First-principles data

crystal & method & ideal work of adhesion [J/m2] & closest approach of atoms across the junction [Å] & interface dipole [eV] \\
\hline
film of tetragonal MgSiAs2(110) on tetragonal CdSiAs2(110) & r2SCAN+rVV10 & 1.63 & 2.36 & -0.18 \\
film of zinc-blende BeTe(110) on tetragonal ZnSiAs2(110) & r2SCAN+rVV10 & 1.39 & 2.19 & -0.20 \\